Computed values

Within r2SCAN+rVV10, Zr on S's site in free-standing monolayer 2H-MoS2 (remark: a lower bound, as the guest's own compounds aren't counted; not checked against measurements) is found to have a formation energy of the neutral defect (Mo-rich, Zr from hcp Zr) of 0.81 eV and a formation energy of the neutral defect (S-rich, Zr from hcp Zr) of 2.19 eV.

Pt-substitutional Mn in freestanding ML 1T-PtSe2 was studied in HSE (remark: a hybrid suits the metal reservoir poorly; not checked against measurements), where its formation energy when neutral (from α-Mn and fcc Pt) equals -0.16 eV.

Lu_W point defect in suspended monolayer 2H-WS2 was studied in rev-vdW-DF2 (remark: a lower bound, as the guest's own compounds aren't counted; not checked against measurements), where its formation energy of the neutral defect (W-rich, Lu from hcp Lu) equals 0.67 eV and its formation energy of the neutral defect (S-rich, Lu from hcp Lu) equals -1.82 eV.

Ga on In's site beside a vacancy of Se in free-standing monolayer InSe was studied in rev-vdW-DF2 (remark: a lower bound, as the guest's own compounds aren't counted; not checked against measurements), where its E_form (neutral, In-rich, solid Ga reservoir) equals 1.23 eV and its E_form (neutral, Se-rich, solid Ga reservoir) equals 1.23 eV.